DFT results

- (110) surface of germanium with every outermost atom terminated by a single hydrogen atom, etch step (*Ge)(*GeH)2Ge(OH) + HF(g) → (*GeH)2GeF(OH) + *GeH (HF breaking the Ge-Ge back bond), periodic slab with a lateral area of 1.36 nm²: HSE06-D3(BJ)//r2SCAN+rVV10 (remark: its k-points omit Γ, so the gap may be too wide) theoretical E_gap (thin slab, incl. surface states, before reaction) 2.47 eV, highest occupied level of the slab relative to the vacuum level before reaction -5.30 eV, E_LUMO − E_vac of the slab before reaction -2.83 eV, theoretical E_gap (thin slab, incl. surface states, TS) 2.08 eV, theoretical E_g of the thin slab with adsorbed products, surface states included 2.50 eV
- Si(100)-(2×1):H (one H per dimer atom), reaction Si-H* + AlCl3 → Si-Cl* + AlHCl2 (ligand's swap with surface hydrogen), periodic cell with a 1.18 nm² cross section: r2SCAN+rVV10 (remark: its k-points omit Γ, so the gap may be too wide) theoretical energy gap of the unreacted thin slab including surface states 1.69 eV, theoretical energy gap of the thin slab including surface states at the reaction's saddle point 1.60 eV, theoretical HOMO–LUMO gap of the thin slab after reaction (including surface states, any gaseous by-product removed) 1.67 eV
- amorphous-phase Al2O3 with a clean, unfunctionalized surface, etch step CH3F(g) → CH3 (on 1 O) + F (on 1 Al), with the surface's O-Al and O-Al formed, and O-Al parted (CH3F breaking its C-F bond), periodic slab with a lateral area of 1.11 nm²: HSE06-D3(BJ)//r2SCAN+rVV10 (remark: one patch of a glass that a learned potential made) theoretical E_gap (thin slab, incl. surface states, before reaction) 5.36 eV, highest occupied level of the slab relative to the vacuum level before reaction -8.05 eV, E_LUMO − E_vac of the slab before reaction -2.69 eV, theoretical E_gap (thin slab, incl. surface states, TS) 3.73 eV, theoretical E_g of the thin slab with adsorbed products, surface states included 4.71 eV
- amorphous SiO2 with a surface F coverage of 4.1 nm⁻², etch step (*O)SiF3 + CHF3(g) → *OCHF2 + SiF4(g) (CHF3 breaking the last Si-O back bond; once the site has reacted with 2 HF), at the silicon atom originally bound to fluorine at 1.56, 1.57 and 1.57 Å and to oxygen at 1.60 Å, with the 1.60 Å bond being cleaved, 1.45 nm² slab model: HSE06-D3(BJ)//r2SCAN+rVV10 (remark: one edge is a state of the slab's back; one patch of a glass that a learned potential made; one site of one small amorphous model; the surface is metastable, as it has a lower form) theoretical E_gap (thin slab, incl. surface states, before reaction) 7.71 eV, highest occupied level of the slab relative to the vacuum level before reaction -9.67 eV, E_LUMO − E_vac of the slab before reaction -1.96 eV, theoretical E_gap (thin slab, incl. surface states, TS) 4.06 eV, theoretical HOMO–LUMO gap of the thin slab after the step (including surface states, any gaseous product removed) 7.69 eV, highest occupied orbital energy ε_HOMO of the slab relative to E_vac (post-step, any volatile product removed) -9.50 eV
- Si3N4 (amorphous, surface NH2: 4.3 nm⁻², surface NH: 4.3 nm⁻²), etch step (*N)3SiF + HCl(g) → (*N)2SiClF + *NH (HCl breaking the Si-N back bond), attack on the 1.73 Å bond of the Si with pre-reaction bonds to F (1.60 Å) and N (1.73, 1.76, 1.78 Å), in a cell of 1.16 nm²: r2SCAN+rVV10 (remark: one patch of a glass that a learned potential made; one site of one small amorphous model; the surface is metastable, as it has a lower form) theoretical E_gap (thin slab, incl. surface states, before reaction) 3.88 eV